Simulation summary

According to r2SCAN+rVV10 + transition-state theory with a kT/h prefactor, V_O near an interface of HfO2/SiO2/Si(001) (0.3 Å into the Si from interface 1, the upper (001) face of Si against SiO2, total charge 0, reaction: Si-Si + H2 → Si-H + H-Si) (remark: one path at one site in one model; not checked against measurements) has a log10 of the ZPE-corrected forward rate constant in s⁻¹ at 125 °C of -16.4, a log10 of the ZPE-corrected forward rate constant in s⁻¹ at 400 °C of -4.2, a base-10 logarithm of the reverse rate constant (s⁻¹) including zero-point energy at 125 °C of -4.4 and a base-10 logarithm of the reverse rate constant (s⁻¹) including zero-point energy at 400 °C of 2.9.

At the scalar-relativistic ωB97M-V level, an isolated neutral Cu–Cd atom pair (lowest-energy electronic solution found, vs. two non-interacting atoms) (remark: not checked against measurements) shows an E_int at R = 1.3 Å of 40.97 eV, an E_int at R = 1.4 Å of 26.06 eV, an E_int at R = 1.5 Å of 16.52 eV, an E_int at R = 1.6 Å of 10.37 eV, an E_int at R = 1.8 Å of 3.786 eV and an E_int at R = 2 Å of 1.016 eV.